LiAl2NbN4 [P21], (10-1) surface / DFT-r2SCAN / ionisation energy 4.64 eV